{"compound": "Fr2PbCl4", "space_group": "I4/mmm", "method": "HISS", "calculated band gap [eV]": 3.66}